## Ba2PdAu7 in P-4m2
r2SCAN meta-GGA results
DOS at the Fermi level: 0.19 per eV per atom

## tetragonal SrRh2Sn2 in P4/nmm, tetragonal
r2SCAN meta-GGA results
shortest Rh–Sn distance: 2.64 Å
shortest Sr–Sn distance: 3.46 Å

## hexagonal HfV6Ge6 in P6/mmm, hexagonal
r2SCAN meta-GGA results
orbital-resolved DOS at EF for Hf 5d (eV⁻¹ per Hf atom): 0.17
orbital-resolved DOS at EF for V 3d (eV⁻¹ per V atom): 0.73
orbital-resolved DOS at EF for Ge 4s (eV⁻¹ per Ge atom): 0.007
orbital-resolved DOS at EF for Ge 4p (eV⁻¹ per Ge atom): 0.079

## Ca2Ga5Sn in Cmcm
r2SCAN meta-GGA results
minimum Ga–Ga interatomic distance: 2.53 Å
shortest Ga–Sn distance: 2.67 Å
shortest Ca–Ga distance: 3.16 Å
shortest Ca–Sn distance: 3.32 Å

## cubic Tl2AgGaF6 in Fm-3m, cubic
r2SCAN meta-GGA results
mean Bader charge on thallium atoms: 0.90 e
mean Bader charge on silver atoms: 0.81 e
mean Bader charge on gallium atoms: 2.18 e
mean Bader charge on fluorine atoms: -0.80 e

## orthorhombic Zr3Co2Ir in Cmmm, orthorhombic
r2SCAN meta-GGA results
magnitude of the Co spin magnetic moment with spin-orbit coupling: 1.63 Bohr magnetons
magnitude of the Ir spin magnetic moment with spin-orbit coupling: 0.23 Bohr magnetons
total spin magnetization with SOC: 2.80 μB per formula unit

## Cs2RuP4O13 in P-1
r2SCAN meta-GGA results
mean atomic volume: 15.9 A^3/atom

## monoclinic C6H12N4O6 in P2_1/c, monoclinic
r2SCAN+rVV10 results
electron band mass: 2.60 m_0

## hexagonal SrAgAs in P6_3/mmc, hexagonal
r2SCAN meta-GGA results
Eg (r2SCAN, no SOC): 0.10 eV

## monoclinic C3H4CuN3S in P2_1/c, monoclinic
r2SCAN+rVV10 shifted to the HSE06 gap results
long-wavelength refractive index: 1.98
electronic contribution to the dielectric constant: 3.93
refractive index n (λ = 589 nm): 2.05
long-wavelength refractive-index anisotropy: 0.226
optical anisotropy Δn (589 nm): 0.249
Vd: 19

## hexagonal Sm3NiGaS7 in P6_3, hexagonal
r2SCAN meta-GGA results
elastic tensor component C11: 110 GPa
elastic tensor component C12: 34.3 GPa
elastic tensor component C13: 49.8 GPa
elastic tensor component C33: 99.3 GPa
elastic tensor component C44: 38.6 GPa

## triclinic C13H14CoN2O8S2 in P-1, triclinic
r2SCAN+rVV10 results
mean Bader charge on nitrogen atoms: -1.34 e
mean Bader charge on hydrogen atoms: 0.26 e
mean Bader charge on cobalt atoms: 1.44 e
mean Bader charge on carbon atoms: 0.13 e
mean Bader charge on oxygen atoms: -1.37 e
mean Bader charge on sulfur atoms: 3.42 e

## rhombohedral Tl4Dy3ScS8 in R-3m, rhombohedral
r2SCAN+rVV10 results
energy separation between the two highest valence bands: 0.80 eV

## MnNbS4 in C2/m
HSE06 hybrid DFT results
calculated energy gap: 0.00 eV

## orthorhombic Ti3TaRu4 in Pmmm, orthorhombic
r2SCAN meta-GGA results
shortest Ti–Ru distance: 2.64 Å
shortest Ta–Ru distance: 2.68 Å

## Y3Ru2Ga4 in C2/m
r2SCAN meta-GGA results
mean Bader charge on yttrium atoms: 1.66 e
mean Bader charge on ruthenium atoms: -1.18 e
mean Bader charge on gallium atoms: -0.65 e

## monoclinic BaMo2O4(PO4)2 in P2_1/c, monoclinic
r2SCAN meta-GGA results
elastic tensor component C11: 220 GPa
elastic tensor component C12: 26.8 GPa
elastic tensor component C13: 32.4 GPa
elastic tensor component C22: 85.1 GPa
elastic tensor component C23: 40.9 GPa
elastic tensor component C33: 96.3 GPa

## tetragonal Sc2Co5SiB2 in P4/mbm, tetragonal
r2SCAN meta-GGA results
maximum ρλ over the transport axes: 37.5 ×10⁻¹⁶ Ω m²
spin polarization P of the electric current: 93 %

## orthorhombic SrPdScSe3 in Cmcm, orthorhombic
r2SCAN meta-GGA results
mean Bader charge on strontium atoms: 1.51 e
mean Bader charge on palladium atoms: -0.13 e
mean Bader charge on scandium atoms: 1.78 e
mean Bader charge on selenium atoms: -1.05 e

## Li2SrCaBi2 in P-3m1
r2SCAN+rVV10 results
energy separation between the two highest valence bands: 0.29 eV

## monoclinic NaFe(SO4)2 in C2/m, monoclinic
r2SCAN+U results
conduction-band effective mass along the bc-plane normal: 24 m_0

## Mg4PdBi in C2/c
r2SCAN meta-GGA results
CIELAB lightness: 83
CIE a*: 1
b*: 0.00
colour coordinate C* (CIELAB): 1

## alpha-SrSiO3
r2SCAN meta-GGA results
hole effective mass at 2° from the normal to the ab plane: 4.0 m_0
hole effective mass at 2° from the a axis: 20 m_0
hole effective mass along the b axis: 22 m_0

## hexagonal Zr6AuTe2 in P-62m, hexagonal
r2SCAN meta-GGA results
imaginary part of the dielectric constant due to interband transitions at 0.5 eV: 62
imaginary part of the dielectric constant due to interband transitions at 0.75 eV: 49
imaginary part of the dielectric constant due to interband transitions at 1 eV: 44
imaginary part of the dielectric constant due to interband transitions at 1.25 eV: 36
imaginary part of the dielectric constant due to interband transitions at 1.5 eV: 30
imaginary part of the dielectric constant due to interband transitions at 2 eV: 21

## rhombohedral CaHf4N5 in R-3m, rhombohedral
r2SCAN meta-GGA results
luminous transmittance T_lum for a 10 nm thin film: 79 %
hyperbolic bandwidth: 0.09 eV
mean interband ε″ (800–2500 nm): 28

## monoclinic K2CaUSe4 in P2/m, monoclinic
r2SCAN+rVV10 results
μ_U: 2.00 Bohr magnetons

## VPtSi in Pnma
r2SCAN meta-GGA results
modulus of rigidity (G): 102 GPa
Young's modulus: 257 GPa
Poisson's ratio ν: 0.27
ρ: 10.5 g/cm³
incompressibility K: 181 GPa
universal anisotropy index A^U: 0.16

## orthorhombic Ca2NpO5 in Cmcm, orthorhombic
r2SCAN meta-GGA results
E above hull: 30 meV atom⁻¹
atomisation energy per atom: 6.11 eV per atom
ρ: 5.01 g/cm³
E_form (SOC): -3.306 eV per atom

## stillwellite-type BaBPO5
r2SCAN meta-GGA results
elastic tensor component C11: 147 GPa
elastic tensor component C12: 59.4 GPa
elastic tensor component C13: 40.4 GPa
elastic tensor component C33: 238 GPa
elastic tensor component C44: 36.5 GPa
elastic tensor component C14: 4.4 GPa

## rhombohedral RuPt4 in R-3m, rhombohedral
r2SCAN meta-GGA results
elastic tensor component C11: 425 GPa
elastic tensor component C12: 233 GPa
elastic tensor component C13: 200 GPa
elastic tensor component C33: 428 GPa
elastic tensor component C44: 67.0 GPa
elastic tensor component C14: -18.3 GPa

## monoclinic Sc2Nb4Sn3C3 in C2/c, monoclinic
r2SCAN meta-GGA results
n(Sn 5p) per atom summed over filled states: 2.7
occupied Sn 5p band centre relative to EF: -3.46 eV
n(C 2p) per atom summed over filled states: 3.2
occupied C 2p band centre relative to EF: -4.08 eV

## monoclinic Ca2Fe(BO3)2 in C2/m, monoclinic
r2SCAN+U results
net spin moment: 0.00 Bohr magnetons per atom